Computed values

Ti2NiPtCu2Al2 (P-4m2, #115) | DFT-r2SCAN | number of electrons in occupied 3d states per Cu atom: 9.7 | occupied Cu 3d band center relative to the Fermi level: -3.52 eV | number of electrons in occupied 3p states per Al atom: 2.8 | occupied Al 3p band center relative to the Fermi level: -3.56 eV
gadolinium bismuth fluoride GdBiF6 (Amm2, #38) | DFT-r2SCAN | number of electrons in occupied 6p states per Bi atom: 0.9 | normalized first moment of the occupied Bi 6p projected density of states about the VBM: -3.92 eV | number of electrons in occupied 2p states per F atom: 5.6 | normalized first moment of the occupied F 2p projected density of states about the VBM: -2.38 eV
C12H8CuN4S2 (C2/c, #15) | r2SCAN+rVV10 | number of electrons in occupied 3d states per Cu atom: 9.2 | normalized first moment of the occupied Cu 3d projected density of states about the VBM: -2.65 eV | number of electrons in occupied 2p states per C atom: 2.6 | normalized first moment of the occupied C 2p projected density of states about the VBM: -5.15 eV | number of electrons in occupied 2p states per N atom: 3.7 | normalized first moment of the occupied N 2p projected density of states about the VBM: -4.44 eV
gallium arsenate (GaAsO4) (I41md, #109) | DFT-r2SCAN | number of electrons in occupied 4s states per Ga atom: 0.5 | normalized first moment of the occupied Ga 4s projected density of states about the VBM: -6.77 eV | number of electrons in occupied 4p states per Ga atom: 0.7 | normalized first moment of the occupied Ga 4p projected density of states about the VBM: -4.54 eV | number of electrons in occupied 4s states per As atom: 0.7 | normalized first moment of the occupied As 4s projected density of states about the VBM: -10.22 eV
Sr2CuGaO3S (P4/nmm, #129) | DFT-r2SCAN | number of electrons in occupied 2p states per O atom: 5.2 | normalized first moment of the occupied O 2p projected density of states about the VBM: -3.56 eV | number of electrons in occupied 3p states per S atom: 5.1 | normalized first moment of the occupied S 3p projected density of states about the VBM: -3.86 eV
C27H41NO8S (P1) | r2SCAN+rVV10 | number of electrons in occupied 2p states per C atom: 2.8 | normalized first moment of the occupied C 2p projected density of states about the VBM: -4.90 eV | number of electrons in occupied 1s states per H atom: 0.7 | normalized first moment of the occupied H 1s projected density of states about the VBM: -5.00 eV | number of electrons in occupied 2p states per O atom: 4.5 | normalized first moment of the occupied O 2p projected density of states about the VBM: -4.17 eV
rubidium gallium tin fluoride RbGaSn2F8 (P-1, #2) | r2SCAN+rVV10 | number of electrons in occupied 5s states per Sn atom: 1.7 | normalized first moment of the occupied Sn 5s projected density of states about the VBM: -3.37 eV | number of electrons in occupied 5p states per Sn atom: 0.9 | normalized first moment of the occupied Sn 5p projected density of states about the VBM: -3.68 eV | number of electrons in occupied 2p states per F atom: 5.6 | normalized first moment of the occupied F 2p projected density of states about the VBM: -4.19 eV
iron ruthenium rhodium silicide FeRuRhSi (F-43m, #216) | DFT-r2SCAN | number of electrons in occupied 3p states per Si atom: 2.8 | occupied Si 3p band center relative to the Fermi level: -5.38 eV
NdCu9Al2 intermetallic (I41/amd, #141) | DFT-r2SCAN | number of electrons in occupied 5d states per Nd atom: 2.4 | occupied Nd 5d band center relative to the Fermi level: -2.48 eV | number of electrons in occupied 3d states per Cu atom: 9.7 | occupied Cu 3d band center relative to the Fermi level: -3.28 eV | number of electrons in occupied 3p states per Al atom: 2.8 | occupied Al 3p band center relative to the Fermi level: -3.61 eV
ZnGa5Al4 intermetallic (C2/m, #12) | DFT-r2SCAN | number of electrons in occupied 3p states per Al atom: 2.0 | occupied Al 3p band center relative to the Fermi level: -4.68 eV
C26H26Br2O2P2 (P-1, #2) | r2SCAN+rVV10 | number of electrons in occupied 2p states per O atom: 4.9 | normalized first moment of the occupied O 2p projected density of states about the VBM: -5.02 eV | number of electrons in occupied 4p states per Br atom: 5.7 | normalized first moment of the occupied Br 4p projected density of states about the VBM: -0.29 eV
Ti10Ga6C (P-31m) | DFT-r2SCAN | number of electrons in occupied 2p states per C atom: 3.4 | occupied C 2p band center relative to the Fermi level: -3.39 eV
ThCoGe (Cmcm) | DFT-r2SCAN | number of electrons in occupied 4s states per Ge atom: 1.3 | occupied Ge 4s band center relative to the Fermi level: -8.78 eV | number of electrons in occupied 4p states per Ge atom: 3.0 | occupied Ge 4p band center relative to the Fermi level: -2.68 eV
yttrium silver tin sulfide Y3Ag4SnS8 (R-3m, #166) | DFT-r2SCAN | number of electrons in occupied 4d states per Ag atom: 9.9 | occupied Ag 4d band center relative to the Fermi level: -3.59 eV | number of electrons in occupied 4d states per Y atom: 1.8 | number of electrons in occupied 5s states per Sn atom: 1.6 | occupied Sn 5s band center relative to the Fermi level: -6.40 eV | number of electrons in occupied 5p states per Sn atom: 1.8
thallium aluminum chromium oxide TlAlCr2O8 (C2/m, #12) | DFT-r2SCAN | number of electrons in occupied 6s states per Tl atom: 1.9 | normalized first moment of the occupied Tl 6s projected density of states about the VBM: -1.66 eV | number of electrons in occupied 6p states per Tl atom: 0.4 | normalized first moment of the occupied Tl 6p projected density of states about the VBM: -2.69 eV | number of electrons in occupied 3p states per Al atom: 0.6 | normalized first moment of the occupied Al 3p projected density of states about the VBM: -4.49 eV
Y3MgAgAu2Ga2 (Amm2) | DFT-r2SCAN | number of electrons in occupied 4d states per Y atom: 2.2 | occupied Y 4d band center relative to the Fermi level: -2.37 eV | number of electrons in occupied 4d states per Ag atom: 9.7 | occupied Ag 4d band center relative to the Fermi level: -5.58 eV | number of electrons in occupied 5d states per Au atom: 9.5 | occupied Au 5d band center relative to the Fermi level: -5.25 eV